A C atom (in C3H9Si; bonded to 3 H and Si; one of 3 alike) of the adsorbed product of the step O-H* + SiMe3(NMe2) → O-SiMe3* + HNMe2 on (101)-oriented α-cristobalite SiO$_2$ with surface concentrations of 2.4 × 10¹⁴ OSi(CH3)3/cm² and 2.4 × 10¹⁴ OH/cm² (adsorbed at a surface density of 0.61 × 10¹⁴ per cm²) was studied in r²SCAN ΔSCF on r²SCAN+rVV10 geometries (remark: its lab check passed, but had no case like this; one of several forms of this termination; the product may have lower forms), where its C 1s binding energy (referenced to the vacuum level of the adsorbate-free surface, calibrated to one measured line) equals 288.82 eV.